Computed values

* SrYAgSSe2(110) (Cmcm), thickness t = 7.8 Å: HSE06 ionization potential (IP) 5.60 eV